Simulation summary

r2SCAN gives Mn1 N4 Th2 (#139) an energy of formation of -1.50 eV per atom.

r2SCAN predicts that Ba1 Cl5 K3 (#25) has an energy of formation of -2.44 eV per atom.

r²SCAN+rVV10 gives Al1 Cu1 In1 Te4 (#164) an energy of formation of -0.32 eV per atom.

r²SCAN+rVV10 gives Fr2Te (Fm-3m) an energy of formation of -1.15 eV per atom.